DFT results

| Formula | Symmetry | Case | Method | Remark | Result |
|---|---|---|---|---|---|
| Y2CS | P63/mmc | - | HSE06 | - | volume per atom 19 Å³/atom |
| CuPdTe4 | P2/m, #10 | phosphorus dopant on a tellurium site (next to 1 Cu and 2 Pd), 1 in 32 | LDA | - | electronic density of states near the Fermi level (within about 0.4 eV) 0.513 states/eV per atom |
| RbFeGaF6 | P312 | - | r2SCAN | - | calculated maximum gap around the Fermi energy 2.182 eV; calculated gap between the highest occupied and lowest unoccupied levels 1.110 eV |
| Hf3BSe3 | P2_1/m, #11 | - | HSE06 | - | electronic density of states near the Fermi level (within about 0.4 eV) 0.188 states/eV per atom |
| Ga3Cu11 | Pm, #6 | neutral missing gallium atom (site 2 of 2), 28-atom cell | r2SCAN | - | mean radial shift ⟨Δr⟩ of the defect's first neighbours (negative if inward) -0.031 Å; maximum atomic displacement in the host lattice 0.074 Å |
| Sn8Ni4PtPd3 | I4mm, #107 | - | vdW-DF2 | - | volume per atom 21 Å³/atom |
| ordered Cd0.8Zn0.2Te | I-4, #82 | antimony dopant on a tellurium site (next to 3 Cd and 1 Zn), 1 in 15 | r2SCAN | - | lattice parameter a 10.24 Å; c lattice constant 6.428 Å; average distance from the dopant site to its 4 nearest neighbors 2.723 Å; relative change in volume per atom -0.209 % |
| ZrHf2CN2 | C2/m, #12 | oxygen dopant on a nitrogen site, 1 in 10 | HSE06 | - | electronic density of states near the Fermi level (within about 0.4 eV) 0.222 states/eV per atom |
| CoNi2B | Cmcm | (110) surface, 5.2 Å film | r2SCAN+SOC | - | electronic density of states near the Fermi level (within about 0.2 eV) 0.757 states/eV per atom; largest on-site spin moment 1.914 μ_B; maximum magnitude of the site-projected orbital moment 0.069 μ_B |
| rhombohedral BiBaO3 | - | zinc dopant on a bismuth site (site 2 of 2), 1 in 6 | r2SCAN | - | ΔE_sub -0.1 eV |
| Ti3GeN2 | P6_3/mmc, #194 | neutral missing titanium atom (6-fold site), 48-atom cell, from the pure elements | PBEsol | - | energy of formation 4.0 eV |
| Ga4CuCo5 | P4/mmm, #123 | (110) facet, 8.0 Å film | HSE06 | - | net spin moment 0.8 μ_B/atom |
| Ir2FeTi3 | P4/mmm, #123 | (110) facet, 6.2 Å film | PBEsol+DMFT | - | calculated band-gap energy 0.0 eV |
| ordered Sr0.2Ca0.8S | C2/m, #12 | (100) facet, 17.5 Å film | mTASK | - | EA 0.9 eV |
| GaMg2 | P-62m, #189 | (10-10) facet, 6.7 Å film | r2SCAN | doubtful | electronic density of states near the Fermi level (within about 0.2 eV) 0.269 states/eV per atom |
| ordered YTe0.5Se0.5 | R3m, #160 | neutral missing yttrium atom (site 2 of 2), 28-atom cell | r2SCAN | - | electronic density of states near the Fermi level (within about 0.4 eV) 0.333 states/eV per atom |
| BiScS3 | P2_1/m, #11 | - | HSE06 | - | lattice parameter a 6.387 Å; lattice parameter b 3.831 Å; c lattice constant 11.22 Å; density ρ 4.450 g cm⁻³; mean nearest-neighbour distance 2.573 Å; interaxial angle β in the conventional cell 107.9 deg |
| gamma-Nb4N3 | I4/mmm, #139 | - | AM05 | - | electronic density of states near the Fermi level (within about 0.4 eV) 0.395 states/eV per atom |
| Mo2S3Se | Pmc21 | sheet, 1 layer | r2SCAN+D3(BJ) | - | energy of cleavage 0.5 J/m2 |
| Hg2Cd4S5Se | P3m1, #156 | neutral neon interstitial, 36-atom cell, from the pure elements | optB86b-vdW | doubtful: it includes the strain energy of another functional's geometry | energy of formation 0.6 eV |
| ZnSrOTe | P6_3mc, #186 | (11-20) facet, 4.2 Å film | HISS | - | calculated direct gap Eg,dir 3.932 eV |
| CsYSnCl6 | P312 | (11-20) surface, 10.8 Å film | HSE06 | - | calculated direct gap Eg,dir 4.700 eV |
| NbS | P3m1, #156 | yttrium dopant on a niobium site, 1 in 18 | r2SCAN | - | electronic density of states near the Fermi level (within about 0.4 eV) 0.577 states/eV per atom |
| AlAuNiZr | P-6m2, #187 | lithium dopant on a nickel site, 1 in 8 | PBEsol | - | electronic density of states near the Fermi level (within about 0.4 eV) 0.477 states/eV per atom |
| CV2 | P-3m1, #164 | fluorine dopant on a carbon site, 1 in 9 | PBEsol+DMFT | - | largest paramagnetic-state d-shell local moment at long times 0.221 μ_B; max. instantaneous d moment 1.851 μ_B |
| Ga2Ag2Mg2Ba | R-3m, #166 | (10-11) facet, 11.6 Å film | r2SCAN | - | work function Φ 3.4 eV |
| BiAuCa | F-43m, #216 | (110) facet, 4.8 Å film | r2SCAN | - | ionization energy 3.2 eV |
| Cs2H2SSe | P-1, #2 | - | r2SCAN+D3(BJ) | - | electron band mass 0.40 m_e |
| Pd5Co3 | P4/mmm, #123 | - | SevenNet-0 (machine-learned potential) | - | formation energy 0.1 eV per atom |
| CeOBiS2 | P4/nmm, #129 | (100) facet, 6.0 Å film | PBEsol | - | calculated band-gap energy 0.0 eV |
| SnNbTiHf | - | (110)-cut slab, about 12 Å thick, with Pb for the outermost Sn | HSE06 | - | calculated band-gap energy 0.0 eV |
| Zn2HfSc | - | (110)-cut slab, about 9 Å thick | optB88-vdW | - | electronic density of states near the Fermi level (within about 0.2 eV) 1.006 states/eV per atom |